| crystal | symmetry | case | theory | remark | result | experimental value |
|---|---|---|---|---|---|---|
| Pb$_{2}$Sn$_{2}$Te$_{3}$Se | Cm, No. 8 | - | HSE06 | doubtful: it includes the strain energy of another functional's geometry | formation energy from the elements -0.36 eV per atom | - |
| CaTi2O4-type MgAl$_{2}$O$_{4}$ | - | tellurium dopant on an aluminum site (TeAl), 1 in 12 | PBEsol | doubtful: differences from other cells or methods may come from unequal k-meshes, smearings or other settings | largest local magnetic moment (spin contribution) 0.181 Bohr magnetons | - |
| MgVN$_{2}$ | R$\bar{3}$m, No. 166 | (11$\bar{2}$0) facet, 4.3 Å film | r2SCAN+D3(BJ)-ATM | doubtful: it includes the strain energy of another functional's geometry | surface energy σ 2.68 J m⁻² | - |
| Pt$_{4}$Se$_{3}$S | Pm$\bar{3}$m, No. 221 | - | PBEsol | - | bulk modulus B 158 GPa | - |
| Ti$_{4}$NbCN$_{4}$ | R3m, No. 160 | neutral nitrogen vacancy (VN) (site 4 of 4), 40-atom cell, from the pure elements | HSE06 | doubtful: it includes the strain energy of another functional's geometry | formation energy E$_{f}$ 2.00 eV | - |
| Hg$_{3}$Te$_{2}$Cl$_{2}$ | I2$_{1}$3, No. 199 | - | HSE06 | - | calculated width of the largest electronic gap close to E$_{F}$ 2.898 eV; calculated energy of the lowest unoccupied state relative to the highest occupied state 2.898 eV | band gap = 3.0 eV |
| LaPtCu4 | F-43m | - | r2SCAN | - | density of electronic states g(E) within roughly 0.4 eV on either side of the Fermi level 0.445 states/eV per atom | - |
| scheelite LuPO$_{4}$ | - | (001) facet, 13.7 Å film | r2SCAN | - | calculated minimum direct band gap 5.763 eV | bulk LuPO4 (I41/amd): band gap = 8.27 eV (approximate) |
| LiMnO$_{2}$ | Fddd, No. 70 | zinc dopant on a lithium site (ZnLi), 1 in 8 | HSE06 | - | substitutional energy 2.08 eV | - |
| ScPd5Sb | P4/mmm | neutral Sc-on-Pd antisite (10-fold site), 28-atom cell, from the pure elements | AM05 | doubtful: it includes the strain energy of another functional's geometry | formation energy E$_{f}$ 0.30 eV | - |
| AgCd$_{2}$AlSe$_{4}$ | I$\bar{4}$2m, No. 121 | (100) facet, 15.0 Å film | HSE06 | - | calculated minimum direct band gap 1.859 eV | - |
| TaNiTe$_{2}$ | Pmna, No. 53 | - | r2SCAN+D3(BJ) | - | unit cell dimension a 7.889 Å; b 7.308 Å; unit-cell edge length c 6.230 Å; mass per unit volume 9.151 g/cm3; nearest-neighbor distance averaged over all atoms 2.558 Å; average interlayer distance d 7.308 Å | - |
| MnRu2As | Fm-3m | neutral Ru vacancy, 32-atom cell, from the pure elements | r2SCAN | - | formation energy E$_{f}$ 0.02 eV | - |
| HfNbCr4 | F-43m | - | PBEsol | - | density of electronic states g(E) within roughly 0.4 eV on either side of the Fermi level 0.792 states/eV per atom | - |
| Ga$_{2}$Al$_{4}$As$_{5}$Sb | Cm, No. 8 | silicon dopant on an arsenic site (SiAs) (site 2 of 5), 1 in 15 | LDA | - | calculated width of the largest electronic gap close to E$_{F}$ 0.669 eV; calculated energy of the lowest unoccupied state relative to the highest occupied state 0.000 eV | - |
| Fe5SiGe2 | I4/mmm | - | MACE-MPA-0 (machine-learned potential) | - | transverse acoustic velocity v$_{T}$ in polycrystalline form 3.261 km s⁻¹; elastic-constant Debye temperature T$_{D}$ 479.9 K | - |